Calculated properties

1. NaCl-type AlN with Y substituting 33.3% of the cations, relaxed lattice parameters and positions (zero stress), one Al32Y16N48 SQS, no configurational averaging: GGA-PBEsol (remark: the same calculation in r2SCAN+rVV10 missed its lab check) energy relative to the wurtzite phase 218.7 meV per formula unit
2. Al2O3 on Si(001), Al atom (bonded to 4 O at 1.73 to 1.78 Å; 6.9 Å into the amorphous Al2O3 from the interface) in a stack: HSE06 ΔSCF (remark: atoms' shifts narrowly missed their lab check; one small model of the interface; the frozen core made Al's shifts 12% off in test molecules) core-level Al 2p binding-energy shift (relative to the mean line inside the amorphous Al2O3) -0.38 eV
3. MoSSe on WSe2 (bilayer, AbA CbC, Se-Mo-S bottom to top), site order bottom to top, uppercase = anion, coherently strained layers: rev-vdW-DF2 with spin-orbit coupling (remark: not checked against measurements) theoretical band gap 1.05 eV
4. gaseous tris(dimethylamido)antimony (Sb(NMe2)3), N atom (bonded to 2 C and Sb; one of 3 alike), in the isolated-molecule limit: RPBE ΔSCF on r2SCAN+rVV10 geometries (remark: its lab check passed, but lacked some of these elements) core-level N 1s binding energy (from the vacuum level, calibrated to one measured line) 403.24 eV, core-level N 1s binding-energy shift (relative to N bonded to 3 H in gaseous NH3) -2.28 eV